DFT results

formula	case	functional	remark	principal ²⁷Al hyperfine value (smallest in size) [MHz]	principal ²⁷Al hyperfine value (middle in size) [MHz]	principal ²⁷Al hyperfine value (largest in size) [MHz]
alpha-Al2O3	germanium atom occupying an aluminum lattice site, charge -2, spin 1/2, about C3 symmetry, nucleus: Al with 6 O at 1.87 to 2.06 Å, 2.94 Å from the atom with the most spin	HSE06	this charge is never the stable one; the isotropic part lacks core polarization	34.3	34.3	50.1